Computed values

Formula	System	Theory	Remark	min E_seg vs. substitutional solute in bulk Ru (E_seg < 0: segregation favored) [eV]
fluorine at the (11-22)[1-100] symmetric tilt grain boundary in hcp ruthenium	solute coverage of one atom per 0.95 nm²	r²SCAN	this method missed its lab check	-0.98